Calculated properties

According to r2SCAN+rVV10, ScNiMg in P6̄2m, No. 189 has a mean atomic volume of 17.4 Å^3/atom.
At the LDA level, NbSnS₂Se₂ in P6̄m2, No. 187 (under 1.5 GPa pressure) (remark: without LO-TO splitting) shows a maximum zone-center phonon frequency (no LO-TO splitting) of 370 1/cm.
According to mBEEF, Y₃PdAg₂ in P4/mmm, No. 123 has a calculated bandgap energy of 0.00 eV.
At the r2SCAN level, MoWSe2Te2 in P3m1 (remark: doubtful: it includes the strain energy of another functional's geometry) shows a ΔEf of -0.41 eV/atom.
According to PBEsol+SOC, Pt2Cu5Ni in I4/mmm (remark: doubtful: it includes the strain energy of another functional's geometry) has a mixing energy relative to PtNi₃ and PtCu₃ in the Pm3̄m structure of 21.04 meV per atom.
According to PBEsol, Mg₂CdZnTe₄ in P4̄m2, No. 115 has an elastic tensor component C13 of 34.58 GPa, an elastic tensor component C33 of 53.47 GPa, an elastic tensor component C44 of 18.88 GPa, a ν_VRH of 0.342, an aggregate compressional wave velocity VP of 3.550 km/s and a transverse wave speed cT in a polycrystalline solid of 1.738 km/s.
According to PBEsol, Al2Ga2PAs2Sb in P1 has a B0 of 68 GPa.
At the PBEsol level, indium monoselenide in Pnnm, No. 58 (remark: doubtful: it relaxed to a cell whose proportions differ from the given one's by over 8%) shows a lowest optical phonon frequency at Γ (imaginary shown as negative) of 35.10 1/cm, an ε∞ (isotropic average) of 14.54 and an orientationally averaged refractive index in the long-wavelength limit of 3.813. As measured, InSe (phase not stated) has an electronic permittivity of 6.2 (in the basal plane).